Formula, Space group, Case, Functional, Remark, Result
amorphous InZnO_x (In/Zn = 1/3), -, "Zn atom (bonded to 4 O; 3.07 Å from the defect) at an O vacancy holding one H (charge -1; as H on metal; the missing O was bonded to 3 In and 1 Zn; nearest metals In at 1.7 Å, Zn at 2.0 Å, Zn at 2.2 Å, Zn at 2.7 Å and Zn at 3.0 Å)", HSE06 on r2SCAN geometries, "such values missed their lab check; a learned potential made the glass; it may ionize in a larger cell; metals trap two of the electrons, and in HSE06 such forms are almost never as stable as charge +1", C_Q(⁶⁷Zn) 12.2 MHz
ruthenium (Ru), "P63/mmc, #194", nitrogen interstitial defect (N_i), r2SCAN meta-GGA, not checked against measurements, relative formation energy of N (most stable site = 0) 0.00 eV
"TiSi2(001) (Strukturbericht C54, clean surface)", -, "P atom (bonded to 3 H, and to Ti of the surface) of intact adsorbed PH3, areal coverage of 0.64 per square nanometer", r2SCAN ΔSCF on r2SCAN+rVV10 geometries, "not checked against measurements; the thin slab distorts; the surface is metastable, as it has a lower form; at best metastable, as a reacted form is lower", "P 2p3/2 binding energy shift relative to P bonded to 3 H in gas-phase PH3, with the work function of the adsorbate-free surface added -2.16 eV; initial-state contribution to ΔCEBE(P 2p3/2) w.r.t. P bonded to 3 H in an isolated PH3 molecule, with the work function φ of the adsorbate-free slab added 0.99 eV; relaxation contribution to the P 2p3/2 chemical shift relative to P bonded to 3 H in the free PH3 molecule, after addition of the adsorbate-free substrate's work function -3.15 eV"
gas-phase dissociative electron attachment e⁻ + Si(NMe2)2(OH) → Si(NMe2)2 + OH⁻, -, -, ωB97M-V//ωB97X-D3(BJ), not checked against measurements, 0 K thermochemical threshold energy 1.61 eV
NO adsorbed on the (010) surface of NiSi with mixed Ni/Si termination (lattice parameters b < a < c), -, -, r2SCAN+rVV10//rev-vdW-DF2, the same calculation in rev-vdW-DF2 missed its lab check on binding energies, "ΔG of adsorption at 200 °C and a pressure of 10 Pa, harmonic adsorbate model -1.49 eV; ΔG of adsorption at 300 °C and a pressure of 10 Pa, harmonic adsorbate model -1.23 eV; ΔG of adsorption at 400 °C and a pressure of 10 Pa, harmonic adsorbate model -0.97 eV"
amorphous InGaZnO4 with a low mass density of 5.53 g cm⁻³, -, "O atom (bonded to 2 In and 1 Ga; 3.37 Å from the defect) at interstitial H (charge +1; as a hydroxyl; nearest metals In at 2.5 Å, Zn at 2.6 Å, In at 2.6 Å, Zn at 2.7 Å and Ga at 2.9 Å)", r2SCAN meta-GGA, "not checked against measurements; a learned potential made the glass; includes a lasting rearrangement of the glass; without the cell's charged background, about 0.2 eV higher per unit of positive charge; with the core hole its sign may differ", initial-state contribution to the O 1s binding energy shift from the average over O atoms in the defect-free film -0.25 eV; initial-state chemical shift of the O 1s XPS binding energy from the same atom's defect-free value -0.17 eV
(111) face of bare rhodium, -, "ordered monolayer of the phosphonic acid C12H27O3P (R-PO(OH)2 → RPO3H* + ½ H2, R = dodecyl), coverage 4.6 molecules nm⁻², 2 per surface cell", optB88-vdW on rev-vdW-DF2 geometries, this kind of calculation missed its lab check; such changes were mostly too negative; noisy by about 0.05 eV, WF shift vs. uncoated substrate -1.79 eV
cleavage of the Si–Si bond in the Si cluster model Si(OH)2F-SiH3 by aqueous F⁻, -, "extra explicit waters: 3, etchant: 1 M, mechanism: associative", PBE0-D3(BJ)/SMD//B3LYP-D4, "this method missed its lab check; in ωB97M-V/SMD it lies below a neighboring minimum, so is no barrier from that side", Gibbs free energy of TS3 (H transfer) relative to the separated reactants at 25 °C 24.9 kJ/mol